DFT results

* 6L WSe2 (AbA/BcB/CaC/AbA/CaC/BcB), stacking order: bottom → top, anions: uppercase: r2SCAN+rVV10 (remark: not checked against measurements) binding energy per interface between layers 21.93 meV/Å^2